Simulation summary

orthorhombic LaYSe3 (Fdd2, #43) / DFT-PBEsol / mean atomic volume 30.9 A^3/atom